Simulation summary

Within DFT-r2SCAN, intermetallic BaIn4Bi2 in C2/m (remark: without LO-TO splitting) is found to have a top zone-centre optical mode of 128 cm^-1. Within PET-OMat-S (machine-learned potential), intermetallic Cr2RhAu5 in I4/mmm (remark: without LO-TO splitting) is found to have a top zone-centre optical mode of 195 cm^-1. Within GFN1-xTB (tight binding), MoTiSSe3 in P3m1 (+0.8% (0001) biaxial strain) (remark: doubtful: it relaxed to a cell whose proportions differ from the given one's by over 8%; without LO-TO splitting) is found to have a top zone-centre optical mode of 308 cm^-1. Within DFT-PBEsol, Ga2Cu2STe3 in C2 (shear strain of +5.4% between the [100] and [010] directions) (remark: without LO-TO splitting) is found to have a top zone-centre optical mode of 314 cm^-1. CrB-type YGe (-0.8% (001) biaxial strain) was studied in DFT-PBEsol (remark: without LO-TO splitting), where its top zone-centre optical mode equals 218 cm^-1. Sn3Se4Te2 in P-3m1 was studied in rVV10 (remark: without LO-TO splitting), where its top zone-centre optical mode equals 205 cm^-1. HP-Bi2O3 in P31c was studied in DFT-PBEsol (remark: without LO-TO splitting), where its top zone-centre optical mode equals 539 cm^-1. Sr2MnO3 in Immm (+1% uniaxial strain along [010], other dimensions held) was studied in DFT-r2SCAN (remark: without LO-TO splitting), where its top zone-centre optical mode equals 506 cm^-1. Within DFT (LDA), SrMg5 in F-43m (remark: without LO-TO splitting) is found to have a top zone-centre optical mode of 336 cm^-1. Within DFT-r2SCAN, intermetallic ZnInSn in P4/nmm (remark: without LO-TO splitting) is found to have a top zone-centre optical mode of 162 cm^-1. Y2C electride (-1.6% (0001) biaxial strain) was studied in DFT-HSE06 (remark: without LO-TO splitting), where its top zone-centre optical mode equals 419 cm^-1. Within DFT-HSE06, intermetallic NiAu2Sn2 in P-6m2 (remark: without LO-TO splitting) is found to have a top zone-centre optical mode of 186 cm^-1. Within DFT-r2SCAN, La2HfZrGe2 in Immm (remark: without LO-TO splitting) is found to have a top zone-centre optical mode of 189 cm^-1. Within DFT-PBEsol, the potassium gallium fluoride K2GaF5 in P4/mmm (cell parameters taken from K2AlF5) (remark: without LO-TO splitting) is found to have a top zone-centre optical mode of 675 cm^-1. Within DFT-HSE06, KB3S5 in P1 (under uniaxial strain of -1.2% in the [010] direction) (remark: without LO-TO splitting) is found to have a top zone-centre optical mode of 991 cm^-1. Within PET-OMAD-S (machine-learned potential), the niobium rhodium germanide NbRhGe in F-43m (remark: without LO-TO splitting) is found to have a top zone-centre optical mode of 247 cm^-1. Within MACE-MPA-0 (machine-learned potential), intermetallic Sc3Zr in Pm-3m (remark: without LO-TO splitting) is found to have a top zone-centre optical mode of 194 cm^-1. Within DFT-PBEsol, the hafnium vanadium iridium oxide Hf2VIrO8 in Cmm2 (remark: without LO-TO splitting) is found to have a top zone-centre optical mode of 795 cm^-1. Within bond-order (force field), Cd5Se3Te2 in Imm2 (remark: without LO-TO splitting) is found to have a top zone-centre optical mode of 222 cm^-1. Within DFT-PBEsol, intermetallic PtCuAl4 in R-3m (remark: without LO-TO splitting) is found to have a top zone-centre optical mode of 299 cm^-1. Within DFT-HSE06, intermetallic W2AuPd3 in Pmm2 (remark: without LO-TO splitting) is found to have a top zone-centre optical mode of 218 cm^-1. Within DFT-r2SCAN, the lead cadmium selenide PbCd5Se6 in C2/m (remark: without LO-TO splitting) is found to have a top zone-centre optical mode of 168 cm^-1. Within DFT-HSE06, the cobalt silicide CoSi2 in I4/mcm (remark: without LO-TO splitting) is found to have a top zone-centre optical mode of 444 cm^-1. Within DFT-PBEsol, the lithium cadmium tin sulfide Li2CdSnS4 in I-42m (remark: without LO-TO splitting) is found to have a top zone-centre optical mode of 383 cm^-1. Within DFT-PBEsol, MnFe in P-6m2 (remark: without LO-TO splitting) is found to have a top zone-centre optical mode of 274 cm^-1. Within DFT-r2SCAN, AlInCu2TeSe3 in P1 (remark: without LO-TO splitting) is found to have a top zone-centre optical mode of 338 cm^-1. ZnRb2I3Cl in Immm was studied in DFT-PBEsol (remark: without LO-TO splitting), where its top zone-centre optical mode equals 148 cm^-1. Within rVV10, GeIBr2 in C2/m (P = 2 GPa) (remark: without LO-TO splitting) is found to have a top zone-centre optical mode of 299 cm^-1. the scandium carbide Sc2C in P-3m1 (-1% (0001) biaxial strain) was studied in DFT-HSE06 (remark: without LO-TO splitting), where its top zone-centre optical mode equals 492 cm^-1. Within r2SCAN+rVV10, Ge3S2Se4 in P3m1 (remark: without LO-TO splitting) is found to have a top zone-centre optical mode of 366 cm^-1. Cu3Sc3SiSe8 in P-4 (-3.6% biaxial strain in the (001) plane) was studied in DFT-HSE06 (remark: without LO-TO splitting), where its top zone-centre optical mode equals 418 cm^-1. Within optPBE-vdW, intermetallic RuPtAl2 in P4/mmm (remark: without LO-TO splitting) is found to have a top zone-centre optical mode of 318 cm^-1.